{"compound": "In2Si2O7", "space_group": "C2/m", "system": "+2% uniaxial strain along [001], other dimensions held", "method": "HSE06", "calculated Eg [eV]": 4.62}
{"compound": "TaW2B6", "space_group": "#166", "method": "N12", "volume [A^3/atom]": 8.9}
{"compound": "Ga5AlAs4Sb2", "space_group": "Pmm2", "method": "MACE-MPA-0 (machine-learned potential)", "θD from the mean sound velocity [K]": 270.6}
{"compound": "LaYO3", "space_group": "R-3", "method": "PBEsol", "incompressibility [GPa]": 125}
{"compound": "NbPtIr4", "space_group": "#216", "method": "PBEsol", "Poisson's ratio (Voigt–Reuss–Hill average)": 0.331, "polycrystalline longitudinal sound velocity [km/s]": 4.959, "transverse elastic wave velocity in the polycrystal [km/s]": 2.493, "θD from the mean sound velocity [K]": 333.7}
{"compound": "LaAgCdSb2", "space_group": "P3m1", "method": "HSE06", "calculated direct gap Eg,dir [eV]": 1.004, "directionally averaged hole effective mass (harmonic mean) [m₀]": 0.144}
{"compound": "Si4S7O", "space_group": "#1", "method": "HSE06", "calculated Eg [eV]": 3.53}
{"compound": "TiTa2W3N6", "space_group": "P3m1", "method": "PBEsol+DMFT", "largest paramagnetic-state d-shell local moment at long times [Bohr magnetons]": 0.117, "largest unscreened (instantaneous) d-shell local moment [Bohr magnetons]": 1.424, "m*/m_band": 1.042}